RbLiSe [P4/nmm, no. 129], +2.4% uniaxial deformation along [100]
functional: DFT (LDA)
computed Eg (direct): 2.238 eV

Ga4BP5 [R3m]
functional: HSE12
computed Eg (direct): 1.698 eV

SnGeSi8 [Imm2, no. 44], +2% uniaxial deformation along [001]
functional: DFT-r2SCAN
computed Eg (direct): 0.522 eV

RuAsSe [P21, no. 4], biaxially strained by +3% in the (001) plane, cell otherwise fixed
functional: DFT-HSE06
computed Eg (direct): 1.803 eV
total energy per atom referenced to zero strain: 35.42 meV per atom
mean in-plane stress σ∥ (positive = tensile): 10.27 GPa